{"compound": "ordered GaSe0.5S0.5", "space_group": "Cm, No. 8", "system": "2D form, 2 layers thick", "method": "HSE06+D3", "remark": "doubtful", "E_vac − E_CBM [eV]": 3.40}